Calculated properties

HSE06 on r2SCAN geometries predicts that a Zn atom (neighbours O at 1.93, 1.98, 2.02 and 2.04 Å; nearest metal Ga at 2.82 Å; 3.84 Å from the defect) at an O vacancy (charge +1; the missing O was bonded to 1 In and 2 Ga; nearest metals Ga at 1.6 Å, Ga at 2.8 Å, In at 2.8 Å, In at 2.9 Å and Zn at 3.2 Å) in amorphous phase of In-Ga-Zn-O with 1:2:1 cation stoichiometry (remark: not checked against measurements; a learned potential made the glass; the isotropic part lacks core polarization; this form is never the stable one in HSE06) has an isotropic part of the ⁶⁷Zn hyperfine interaction of 12.6 MHz, a ⁶⁷Zn hyperfine principal value (smallest in magnitude) of 12.2 MHz, an intermediate-magnitude principal value of the ⁶⁷Zn hyperfine tensor of 12.7 MHz and a ⁶⁷Zn hyperfine principal value (largest in magnitude) of 12.9 MHz.